DFT results

[r2SCAN meta-GGA] Ca2O10Si2TiZr (P-1, triclinic): volume = 12 Å³ per atom